First-principles data

LDA predicts that Cu8SnGe (P422) (+0.5% uniaxial strain along [110]) has a DOS within ~0.2 eV of E_F of 0.250 states/eV per atom.
r2SCAN+SOC predicts that AgBi₄Cu₂ (R-3m, No. 166) has a DOS within ~0.2 eV of E_F of 0.450 states/eV per atom.
PET-OMat-S (machine-learned potential) predicts that MoNi2Ga (P4/mmm) has a lowest zone-center optical phonon frequency (negative if imaginary) of 132.3 cm⁻¹.
r2SCAN gives ZrSnSi2O8 (I-4) (+1.5% biaxial strain in the (001) plane) a length of lattice vector a of 4.775 Å, a cell parameter along the c axis of 10.49 Å, a D_calc of 5.473 g/cm³, an average nearest-neighbour interatomic distance of 1.743 Å, a minimum first-shell distance around Si of 1.659 Å and a first-shell Si bond distance (max.) of 1.666 Å.
HSE06 gives ZrPt2Ni (I4/mmm) a single-crystal elastic constant C13 of 176.4 GPa, a single-crystal elastic constant C33 of 331.6 GPa, a single-crystal elastic constant C44 of 110.8 GPa, a Poisson's ratio (Voigt–Reuss–Hill average) of 0.313, a polycrystalline longitudinal elastic wave velocity v_l of 4.861 km/s and a transverse sound velocity v_t of the polycrystalline aggregate of 2.537 km/s.
vdW-DF2 gives Co₂Fe₃Mn₂Pt (C2/m, No. 12) a magnetization M of 2.1 μB per atom.
PET-OMat-S (machine-learned potential) gives W3Ru2Ni (P4/mmm) a bulk modulus B of 269 GPa.
PBEsol predicts that CsMg3CdP3 (Pmm2) (on the lattice of CsMg3CdAs3) has a m_h* (harmonic average over directions) of 1.182 m₀, a Voigt–Reuss–Hill shear modulus of 14.03 GPa, a Hill Young's modulus E_H of 34.91 GPa, a Poisson's ratio (Voigt–Reuss–Hill average) of 0.244 and a polycrystalline longitudinal elastic wave velocity v_l of 3.587 km/s.